DFT results

With PBEsol molecular dynamics, we obtain for one impact of a neutral 50 eV Ar atom on initially bare Cu(111), after adding 9.1 Cl per nm² (incident along the normal, aimed at a point 0.1 Å from the highest Cu atom, on a line that passes 1.83 Å from Cl 1.6 Å above the top and 1.97 Å from Cl 1.6 Å above the top, slab at 0 K) (remark: not checked against measurements; one trajectory, not a mean) an Ar projectile depth at deepest penetration (from the topmost host atom, positive downward) of -1.10 angstrom and a peak slab-atom recoil energy of 31.70 eV.
Calculations on one impact of a neutral 50 eV Ar atom on chlorinated monoclinic HfO2(-111) (2.3 terminal Cl nm⁻², 6.9 bridging Cl nm⁻²) (incident along the normal, aimed at a point 0.1 Å from the middle of the widest gap between the top atoms, trajectory axis 0.14 Å from O sitting 0.6 Å below the top and 1.89 Å from Hf sitting 0.1 Å below the top, slab temperature 0 K) with r²SCAN molecular dynamics (remark: the slab is thin for this impact; one trajectory, not a mean) yield an Ar projectile depth at deepest penetration (from the topmost host atom, positive downward) of 3.61 angstrom.